First-principles data

IrTiGe (space group Pnma, orthorhombic)
functional: TM
N(E) within ~0.4 eV of E$_F$: 0.665 states/eV per atom

BaIrGeO6 (space group P312), +1% biaxial strain in the (0001) plane
functional: PBEsol
remark: doubtful
V/N: 14.6 A^3/atom

TeAsI (space group P3m1, trigonal)
functional: PBEsol+D3(BJ)
remark: without LO-TO splitting
highest optical phonon frequency at Γ: 223 cm-1

BaGe7P10 (space group P1)
functional: PET-MAD-S 1.6+D3(BJ) (machine-learned potential)
B$_0$: 48 GPa

Hf$_3$Sr$_4$O$_{10}$ (space group I4/mmm, tetragonal)
functional: PBEsol
CBM effective mass: 0.48 mₑ

Bi$_2$CuKO$_2$Se$_2$ (space group P$\bar{4}$m2, tetragonal)
functional: LAK
ΔE$_f$: -0.68 eV per atom

VKS$_2$ (space group R3m, rhombohedral)
functional: PET-OMat-S (machine-learned potential)
ΔE$_f$: -1.01 eV per atom

Pu$_2$O$_2$S (space group P$\bar{3}$m1, trigonal)
functional: optPBE-vdW
remark: without LO-TO splitting
highest optical phonon frequency at Γ: 387 cm-1

Ag$_2$BeF$_4$ (space group I$\bar{4}$2m, tetragonal)
functional: r2SCAN
median of the energy distribution of optical transitions: 10.09 eV

stannite SnHgCu$_2$Se$_4$ (space group I$\bar{4}$2m, tetragonal)
functional: CAM-B3LYP
calculated min. direct gap: 2.592 eV
expt.: band gap = 0.17 eV (tetragonal)

Ce3Co2Zn2 (space group C2/m)
functional: PBEsol
V/N: 19.4 A^3/atom

SnK$_2$Cl$_4$I$_2$ (space group I4/mmm, tetragonal)
functional: PBEsol
193 nm extinction coefficient: 1.076

In2Al3PAs4 (space group Imm2)
functional: PBEsol
polycrystalline P-wave velocity: 5.103 km/s
polycrystalline shear wave velocity: 2.811 km/s
elastic-constant Debye temperature T$_D$: 321.9 K

GaNiTi$_4$N$_2$ (space group P$\bar{6}$m2, hexagonal)
functional: PBEsol
V/N: 12.1 A^3/atom

SnFeBiSrO$_6$ (space group R3, rhombohedral)
functional: HSE06
remark: not the ground state
ΔE$_f$: -1.82 eV per atom

Mn$_4$Mg$_2$Se$_4$TeS (space group Cm, monoclinic)
functional: r2SCAN
largest on-site spin moment: 4.349 Bohr magnetons

ScCu2Al3 (space group P6/mmm)
functional: PBEsol+U
N(E) within ~0.2 eV of E$_F$: 0.290 states/eV per atom

Al$_2$Ga$_5$InP$_2$As$_6$ (space group Fmm2, orthorhombic), -4.5% equibiaxial strain in (001), other strain components zero
functional: HSE06
calculated band-gap energy: 1.58 eV

Ga$_5$N$_4$As (space group R3m, rhombohedral)
functional: r2SCAN
V/N: 13.3 A^3/atom

C$_2$H$_5$N$_7$O$_4$ (space group P2$_1$/c, monoclinic)
functional: HSE06+D3(BJ)
lowest q = 0 optical phonon frequency ν$_{opt}$ (minus sign if imaginary): 40.40 cm-1

Ga$_4$Au$_2$Sc$_3$ (space group C2/m, monoclinic)
functional: r2SCAN
V/N: 18.2 A^3/atom

Ti$_2$HfSe$_6$ (space group C2/m, monoclinic)
functional: LDA
remark: doubtful: it includes the strain energy of another functional's geometry
ΔE$_f$: -0.92 eV per atom

CuK$_2$C$_2$O$_6$ (space group Fdd2, orthorhombic), at 9 GPa
functional: PBEsol
magnetization M: 0.09 μB/atom

Zn$_2$AuGe (space group P4/mmm, tetragonal)
functional: PBEsol+D3(BJ)
N(E) within ~0.2 eV of E$_F$: 0.305 states/eV per atom
mean Fermi velocity ⟨v$_F$⟩: 10.54 10⁵ m/s

CuTa3Nb2Ru6 (space group P4mm)
functional: HSE06
ΔE$_f$: -0.43 eV per atom

OsLaRa$_2$O$_6$ (space group Fm$\bar{3}$m, cubic)
functional: MS1
magnetization M: 0.30 μB/atom

TaZrHfSe$_6$ (space group Cm, monoclinic), with the lattice vectors of HfZrTaS$_6$
functional: HISS
calculated band-gap energy: 0.00 eV

AlLiCs$_2$H$_6$ (space group Fm$\bar{3}$m, cubic)
functional: PBEsol
B$_0$: 28 GPa

C$_5$FeSe$_5$ (space group C2/c, monoclinic)
functional: rVV10
lowest q = 0 optical phonon frequency ν$_{opt}$ (minus sign if imaginary): 19.02 cm-1

R-Nb$_2$O$_5$ (space group C2/m, monoclinic), +2% equibiaxial strain in (010), other strain components zero
functional: PBEsol
directionally averaged hole effective mass (harmonic mean): 2.011 mₑ
E(ε) − E(0): 10.76 meV/atom
half-trace of the in-plane stress tensor (compression negative): 6.233 GPa

W$_2$NbS$_5$Te (space group Cm, monoclinic), -1.5% equibiaxial strain in (010), other strain components zero
functional: r2SCAN+D3(BJ)
N(E) within ~0.2 eV of E$_F$: 0.343 states/eV per atom
E(ε) − E(0): 4.280 meV/atom
half-trace of the in-plane stress tensor (compression negative): -2.224 GPa

Hg$_3$CdS$_4$ (space group R3m, rhombohedral), ε_[11$\bar{2}$0] = +1.2%, uniaxial
functional: r2SCAN
remark: doubtful: the gap is so narrow that the bands may be crossed or inverted
calculated band-gap energy: 0.07 eV